## Sc2CoRuC4 [P-4m2]
SevenNet-0 (machine-learned potential) results
cell volume per atom: 11 Å3/atom

## Cu2CdGeSeS3 [Cm]
DFT (r2SCAN) results
cell volume per atom: 21 Å3/atom